{"compound": "AgAlTe2", "space_group": "I-42d", "method": "PET-OMAD-S (machine-learned potential)", "Hill-averaged shear modulus GH [GPa]": 16.30, "aggregate Young's modulus Y (VRH) [GPa]": 43.89, "C11 [GPa]": 62.76, "C12 [GPa]": 40.91, "C13 [GPa]": 40.56, "C33 [GPa]": 58.17}